Ca3AgMg2 (P4/mmm), on the lattice of Ca3AgIn2
functional: DFT-LDA
density of states within about 0.2 eV of the Fermi level: 0.790 states/eV per atom

BePbSb$_{2}$ (I-42d), +2% biaxial strain in the (100) plane, other dimensions held
functional: AM05
density of states within about 0.2 eV of the Fermi level: 0.150 states/eV per atom
energy relative to the unstrained cell: 6.899 meV/atom
mean in-plane stress, positive in tension: 1.855 GPa

Nb$_{2}$VRh (P4/mmm), +4.5% biaxial strain in the (001) plane, other dimensions held
functional: DFT-LDA
density of states within about 0.2 eV of the Fermi level: 1.007 states/eV per atom
mean Fermi velocity: 2.836 10⁵ m/s

Sr$_{2}$AgGa (Fm-3m)
functional: HSEsol
density of states within about 0.2 eV of the Fermi level: 0.650 states/eV per atom
mean Fermi velocity: 5.380 10⁵ m/s

A15 V$_{3}$Pt (Pm-3n), +1.5% uniaxial strain along [110], other dimensions held
functional: r2SCAN+SOC
density of states within about 0.2 eV of the Fermi level: 1.325 states/eV per atom
energy relative to the unstrained cell: 3.547 meV/atom
uniaxial stress, positive in tension: 5.435 GPa

MoNi$_{2}$ (P6/mmm)
functional: WC
density of states within about 0.2 eV of the Fermi level: 0.914 states/eV per atom
mean Fermi velocity: 3.834 10⁵ m/s

CoNiGe$_{4}$ (R-3m), at 2.5 GPa
functional: GGA-PBEsol
density of states within about 0.2 eV of the Fermi level: 0.320 states/eV per atom

IrO$_{2}$ (P4$_{2}$/mnm), +2% uniaxial strain along [100], other dimensions held
functional: DFT-LDA
density of states within about 0.2 eV of the Fermi level: 0.485 states/eV per atom
energy relative to the unstrained cell: 4.149 meV/atom
uniaxial stress, positive in tension: 6.838 GPa